DFT results

[PBEsol on r2SCAN geometries] TiN(111)/o-Hf0.5Zr0.5O2/TiN(111) capacitor with 5.6 excess O atoms/nm², mean line of the regular N atoms inside the electrode in a stack (remark: one small model of the interface; the oxide has a head-to-head domain wall): spread (standard deviation) of initial-state 1s core-level shifts among nitrogen atoms = 0.02 eV
[r2SCAN on HSE06 geometries] monoclinic HfO2 (P21/c), Si on Hf's site next to interstitial N, charge 0, spin 1/2, about C1 symmetry, nucleus: Hf with 7 O at 2.03 to 2.36 Å and 1 N at 2.77 Å, 2.77 Å from the atom with the most spin (remark: this charge is never the stable one; the isotropic part lacks core polarization): ¹⁷⁷Hf Fermi contact hyperfine interaction = 23.3 MHz, ¹⁷⁷Hf dipolar HFC A_dip (A∥ = A_iso + 2A_dip) = 2.47 MHz
[r2SCAN] underdense amorphous InGaZnO4 of density 5.53 g/cm³, Ga atom (bonded to 4 O; 3.28 Å from the defect) at an O vacancy holding two H (charge +2; as one H on metal and a hydroxyl; the missing O was bonded to 1 In, 1 Ga and 1 Zn; nearest metals Zn at 1.9 Å, In at 2.1 Å, Ga at 2.7 Å, Zn at 3.4 Å and Zn at 3.4 Å) (remark: not checked against measurements; a learned potential made the glass; without the cell's charged background, about 0.2 eV higher per unit of positive charge; with the core hole its sign may differ): initial-state ΔBE(Ga 1s) vs. the Ga mean in the defect-free film = -0.05 eV, defect-induced initial-state shift in the Ga 1s binding energy of the same atom = 0.10 eV
[ωB97M-V//ωB97X-D3(BJ)] gas-phase dissociative electron attachment e⁻ + LaCl2(NHMe) → LaCl2 + NHMe⁻ (remark: not checked against measurements): thermodynamic threshold energy at 0 K = 3.61 eV
[LAK] YPtSi (#62), r2SCAN cell and atomic positions, with c > a > b: specific Sharvin conductance, (001) plane = 0.367 ×10¹⁵ S/m², specific Sharvin conductance, (100) plane = 0.372 ×10¹⁵ S/m², specific Sharvin conductance, (010) plane = 0.587 ×10¹⁵ S/m², specific Sharvin conductance, (110) plane = 0.533 ×10¹⁵ S/m², specific Sharvin conductance, (101) plane = 0.370 ×10¹⁵ S/m², specific Sharvin conductance, (011) plane = 0.552 ×10¹⁵ S/m²
[RPBE//r2SCAN+rVV10] H-covered In0.5Ga0.5P(001)-2×2, reaction InCH3(g) + H* → InH(CH3)* (insertion in a surface bond) at a surface P atom, one H on each dimer, 1.28 nm² cell (remark: not checked against measurements; one random arrangement of the alloy): E_ads of the unreacted molecule (negative = bound) = -0.16 eV, reaction energy relative to the separated reactants = -0.49 eV
[scalar-relativistic MP2] an isolated pair of neutral Ar and Mn atoms, lowest electronic state found, relative to the separate atoms (remark: not checked against measurements): interaction energy ΔE_int at 2 Å = 2.434 eV, interaction energy ΔE_int at 2.2 Å = 1.426 eV, interaction energy ΔE_int at 2.4 Å = 0.872 eV, interaction energy ΔE_int at 2.6 Å = 0.540 eV, interaction energy ΔE_int at 2.8 Å = 0.330 eV, interaction energy ΔE_int at 3 Å = 0.194 eV
[r2SCAN] amorphous In-Ga-Zn oxide (In:Ga:Zn = 3:2:1), In atom (with a share of the trapped electrons; neighbours O at 2.16, 2.18, 2.21 and 2.37 Å; nearest metal In at 2.92 Å; 2.87 Å from the defect) at interstitial H (charge -1; as a hydroxyl; nearest metals Ga at 2.4 Å, In at 2.8 Å, In at 2.9 Å, In at 3.1 Å and Ga at 3.1 Å) (remark: such values missed their lab check, which had only other elements; a learned potential made the glass; metals trap two of the electrons, and in HSE06 such forms are almost never as stable as charge +1; includes a lasting rearrangement of the glass): quadrupole coupling constant C_Q of ¹¹⁵In = 188 MHz, asymmetry parameter η of the electric field gradient tensor = 0.77